DFT results

At the EAM (force field) level, trigonal Co2PdPtNi2 (space group P3m1, #156) ((1,1) superlattice) shows a shear modulus (VRH average) of 57.02 GPa, an isotropic Young's modulus in the Voigt–Reuss–Hill (VRH) scheme of 154.2 GPa, an elastic constant C11 of 271.9 GPa, an elastic constant C12 of 138.8 GPa, an elastic constant C13 of 117.0 GPa and an elastic constant C33 of 275.6 GPa.
According to PET-OMAD-S (machine-learned potential), tetragonal Zn2Cd2S2TeSe (space group P-421m, #113) ((2,2) superlattice) has a shear modulus (VRH average) of 20.87 GPa, an isotropic Young's modulus in the Voigt–Reuss–Hill (VRH) scheme of 55.83 GPa, a Voigt-Reuss-Hill Poisson ratio ν_VRH of 0.338, a longitudinal acoustic velocity (polycrystalline average) of 4.027 km/s, a transverse elastic wave velocity in the polycrystal of 1.994 km/s and a Debye temperature (elastic) of 228.6 K.
According to MACE-MPA-0 (machine-learned potential), Cu4O2SeS (space group P2) (1 + 1 superlattice) (remark: doubtful) has a shear modulus (VRH average) of 10.09 GPa, an isotropic Young's modulus in the Voigt–Reuss–Hill (VRH) scheme of 29.11 GPa, a Voigt-Reuss-Hill Poisson ratio ν_VRH of 0.443, a longitudinal acoustic velocity (polycrystalline average) of 4.189 km/s, a transverse elastic wave velocity in the polycrystal of 1.339 km/s and a Debye temperature (elastic) of 185.5 K.
At the PET-MAD-S 1.6 (machine-learned potential) level, orthorhombic CdHgSSe (space group P2221, #17) ((1,1) superlattice) shows a shear modulus (VRH average) of 13.72 GPa, an isotropic Young's modulus in the Voigt–Reuss–Hill (VRH) scheme of 37.79 GPa, a Voigt-Reuss-Hill Poisson ratio ν_VRH of 0.377, a longitudinal acoustic velocity (polycrystalline average) of 3.298 km/s, a transverse elastic wave velocity in the polycrystal of 1.464 km/s and a Debye temperature (elastic) of 163.0 K.
According to MACE-MPA-0 (machine-learned potential), tetragonal HgAlGaS4 (space group I-4, #82) ((1,1) superlattice) has a shear modulus (VRH average) of 21.76 GPa, an isotropic Young's modulus in the Voigt–Reuss–Hill (VRH) scheme of 55.23 GPa, an elastic constant C11 of 59.20 GPa, an elastic constant C12 of 26.56 GPa, an elastic constant C13 of 33.41 GPa and an elastic constant C33 of 53.85 GPa.
At the EAM (force field) level, orthorhombic TiWAl2Co2 (space group Imm2, #44) ((1,1) superlattice) (remark: doubtful: it relaxed to a cell whose proportions differ from the given one's by over 8%) shows a shear modulus (VRH average) of 48.21 GPa, an isotropic Young's modulus in the Voigt–Reuss–Hill (VRH) scheme of 130.2 GPa and a maximum phonon frequency at Γ (simulation cell) of 464.9 1/cm.
According to GFN1-xTB (tight binding), orthorhombic Al2AsP (space group Pmmm, #47) ((3,3) superlattice) has a shear modulus (VRH average) of 33.55 GPa, an isotropic Young's modulus in the Voigt–Reuss–Hill (VRH) scheme of 89.34 GPa, a Voigt-Reuss-Hill Poisson ratio ν_VRH of 0.331, a longitudinal acoustic velocity (polycrystalline average) of 5.807 km/s, a transverse elastic wave velocity in the polycrystal of 2.916 km/s and a Debye temperature (elastic) of 380.0 K.
At the PET-OMat-S+D3(BJ) (machine-learned potential) level, orthorhombic FeSeS (space group P21212, #18) ((2,2) superlattice) shows a shear modulus (VRH average) of 110.2 GPa, an isotropic Young's modulus in the Voigt–Reuss–Hill (VRH) scheme of 265.7 GPa, a Voigt-Reuss-Hill Poisson ratio ν_VRH of 0.206, a longitudinal acoustic velocity (polycrystalline average) of 6.877 km/s, a transverse elastic wave velocity in the polycrystal of 4.184 km/s and a Debye temperature (elastic) of 562.0 K.
At the PET-MAD-S 1.6 (machine-learned potential) level, orthorhombic SnPbSi4Ge6 (space group Pmm2, #25) ((1,1) superlattice) shows a shear modulus (VRH average) of 37.68 GPa, an isotropic Young's modulus in the Voigt–Reuss–Hill (VRH) scheme of 94.87 GPa, a Voigt-Reuss-Hill Poisson ratio ν_VRH of 0.259, a longitudinal acoustic velocity (polycrystalline average) of 4.789 km/s, a transverse elastic wave velocity in the polycrystal of 2.731 km/s and a Debye temperature (elastic) of 313.5 K.
According to PET-OMat-S+D3(BJ) (machine-learned potential), hexagonal WMoSe2S2 (space group P-6m2, #187) ((4,4) superlattice) has a shear modulus (VRH average) of 36.37 GPa, an isotropic Young's modulus in the Voigt–Reuss–Hill (VRH) scheme of 90.22 GPa, an elastic constant C11 of 200.8 GPa, an elastic constant C12 of 47.25 GPa, an elastic constant C13 of 15.00 GPa and an elastic constant C33 of 60.79 GPa.
According to MACE-MPA-0 (machine-learned potential), hexagonal HfNbC2 (space group P-6m2, #187) has a shear modulus (VRH average) of 79.59 GPa, an isotropic Young's modulus in the Voigt–Reuss–Hill (VRH) scheme of 215.5 GPa, an elastic constant C11 of 364.2 GPa, an elastic constant C12 of 289.5 GPa, an elastic constant C13 of 118.2 GPa and an elastic constant C33 of 441.6 GPa.
At the GGA-PBEsol level, orthorhombic NaAuO (space group Cmme, #67) shows a shear modulus (VRH average) of 6.45 GPa, an isotropic Young's modulus in the Voigt–Reuss–Hill (VRH) scheme of 18.50 GPa, a maximum phonon frequency at Γ (simulation cell) of 637.4 1/cm, a Voigt-Reuss-Hill Poisson ratio ν_VRH of 0.435, a longitudinal acoustic velocity (polycrystalline average) of 2.818 km/s and a transverse elastic wave velocity in the polycrystal of 0.955 km/s.
At the PET-OMat-S (machine-learned potential) level, MnCrRhCo (space group P4/mmm) (2 + 2 superlattice) shows a shear modulus (VRH average) of 80.33 GPa and an isotropic Young's modulus in the Voigt–Reuss–Hill (VRH) scheme of 212.2 GPa.
According to SevenNet-0 (machine-learned potential), Fe2CoNiB4 (space group Pm) (1 + 1 superlattice) has a shear modulus (VRH average) of 76.21 GPa, an isotropic Young's modulus in the Voigt–Reuss–Hill (VRH) scheme of 208.0 GPa and a maximum phonon frequency at Γ (simulation cell) of 690.7 1/cm.
At the PET-OMAD-S (machine-learned potential) level, MgCdSeS (space group I212121) (1 + 1 superlattice) shows a shear modulus (VRH average) of 14.70 GPa, an isotropic Young's modulus in the Voigt–Reuss–Hill (VRH) scheme of 40.36 GPa and a maximum phonon frequency at Γ (simulation cell) of 330.0 1/cm.
According to MACE-MPA-0 (machine-learned potential), monoclinic Ti2TaNbMo4 (space group P2/m, #10) ((1,1) superlattice) has a shear modulus (VRH average) of 65.02 GPa and an isotropic Young's modulus in the Voigt–Reuss–Hill (VRH) scheme of 177.0 GPa.